Formula, Space group, Case, Method, Result
trigonal MgCdZnO3, "P3m1, trigonal", "Cu atom occupying a Zn lattice site (Cu_{Zn}), 1 in 4", GGA-PBEsol, calculated HOMO-LUMO energy gap ΔEHL 0.198 eV; calculated widest DOS gap near the Fermi level EF 0.217 eV
orthorhombic ordered Hf0.5Ti0.5GeO4, "Immm, orthorhombic", "neutral missing O atom (v_{O}) (next to 2 Ge and 1 Ti), 36-atom cell", PBE0, calculated HOMO-LUMO energy gap ΔEHL 2.106 eV